monoclinic Cl4CsK2Tl in P2/m, #10 / r²SCAN+D4 (remark: without LO-TO splitting) / highest optical phonon frequency at Γ: 159 cm-1
tetragonal Ga2LaSc2 in I4/mmm, #139 / PET-OMat-S (machine-learned potential) / lowest q = 0 optical phonon frequency ν_opt (minus sign if imaginary): 108.2 cm-1
trigonal CSi3 in P-3m1, #164, +1% uniaxial strain parallel to [11-20] / CHGNet 0.3.0 (machine-learned potential) (remark: doubtful: it relaxed to a cell whose proportions differ from the given one's by over 8%) / volume per atom: 14 Å3/atom
MgLaCuP2 in P3m1 / AM05 (remark: doubtful: it includes the strain energy of another functional's geometry) / E_form: -0.9 eV/atom